LDA run on wurtzite AlN co-doped with Mg (8.33% of cation sites) and Hf (8.33% of cation sites), (0001) film, biaxial strain ε = +1%, one quasi-random cation arrangement in an Al40Mg4Hf4N48 cell (remark: the same calculation in r2SCAN+rVV10 missed its lab check) finished: electromechanical coupling coefficient k_t² = 17.0 %